Simulation summary

- Zr6Fe7 (R-3m): PET-OMat-S (machine-learned potential) formation enthalpy -0.17 eV/atom
- Nb3PS6 (P21/m): DFT-r2SCAN formation enthalpy -0.86 eV/atom
- ordered Sn0.25Ge0.75 (R-3): BLYP (remark: doubtful: it includes the strain energy of another functional's geometry) formation enthalpy 0.24 eV/atom
- SrCu2Sn (P6_3/mmc): PET-OMAD-S (machine-learned potential) formation enthalpy -0.26 eV/atom
- Pb2CdSe3 (P-3m1): DFT (LDA) (remark: doubtful: it includes the strain energy of another functional's geometry) formation enthalpy -0.48 eV/atom
- Mg2PbS3 (P-3m1): DFT-r2SCAN formation enthalpy -1.30 eV/atom
- BaVF6 (R-3): DFT-HSE06 formation enthalpy -3.56 eV/atom
- Ba2LiAg3In4 (P-4m2): DFT (LDA) (remark: doubtful: it includes the strain energy of another functional's geometry) formation enthalpy -0.30 eV/atom
- AuAlSeS (Cm): MACE-MPA-0 (machine-learned potential) formation enthalpy -0.62 eV/atom
- Cs2CaI2Cl2 (I4/mmm): DFT-PBEsol formation enthalpy -1.96 eV/atom
- V2Pt3Se5Te5 (Cm): rVV10 formation enthalpy -0.37 eV/atom
- Fe2Pd5 (C2/c): DFT-HSE06 (remark: doubtful: it includes the strain energy of another functional's geometry) formation enthalpy -0.30 eV/atom
- ZrNbTa2SiGe (Imm2): GAM formation enthalpy -0.59 eV/atom
- Cs2VF4 (I4/mmm): vdW-DF-C09 (remark: not the ground state; doubtful: it includes the strain energy of another functional's geometry) formation enthalpy -2.91 eV/atom
- TaIr4Al5 (P4/mmm): DFT-r2SCAN formation enthalpy -0.89 eV/atom
- Y5AgIn4 (P4/mmm): DFT-r2SCAN formation enthalpy -0.57 eV/atom
- KNaCd2Sb2 (P-3m1): DFT-PBEsol formation enthalpy -0.33 eV/atom
- Mg2NiCu (Fm-3m): MACE-MPA-0 (machine-learned potential) formation enthalpy -0.11 eV/atom
- CaLa2Pd (Pnma): PET-OMAD-S (machine-learned potential) formation enthalpy -0.43 eV/atom
- TaWCr2 (P4/mmm): PET-OMat-S (machine-learned potential) formation enthalpy -0.03 eV/atom
- ordered HfS0.5Te1.5 (C2/m): rev-vdW-DF2 (remark: doubtful: it includes the strain energy of another functional's geometry) formation enthalpy -1.02 eV/atom
- Ba4Zn2BiSb3 (Cm): PET-OMat-S (machine-learned potential) formation enthalpy -0.79 eV/atom
- ZrPtGe (Pnma): WC (remark: doubtful: it includes the strain energy of another functional's geometry) formation enthalpy -1.04 eV/atom
- Li14MnCuO9 (P3): N12 (remark: doubtful: it includes the strain energy of another functional's geometry) formation enthalpy -1.58 eV/atom
- Sc2Au4ZnGa (R-3m): PET-OMAD-S (machine-learned potential) formation enthalpy -0.64 eV/atom
- Tl2CO3 (C2/m): TM (remark: doubtful: it includes the strain energy of another functional's geometry) formation enthalpy -1.15 eV/atom; vs measured: formation enthalpy = -700 kJ/mol (298 K)
- Be4CdZn3Te8 (P3m1): DFT-r2SCAN formation enthalpy -0.46 eV/atom
- ordered Pb4Se2.5S0.5 (C2/m): DFT-r2SCAN formation enthalpy -0.44 eV/atom
- RhNi4 (I4/m): DFT-PBEsol formation enthalpy 0.02 eV/atom
- NaLiTeF6 (P312): DFT-PBEsol formation enthalpy -2.41 eV/atom
- Cu2HgGeS2Se2 (Fmm2): DFT-r2SCAN formation enthalpy -0.34 eV/atom
- Ca4PdAg (P4/mcc): mBEEF (remark: doubtful: it includes the strain energy of another functional's geometry) formation enthalpy -0.40 eV/atom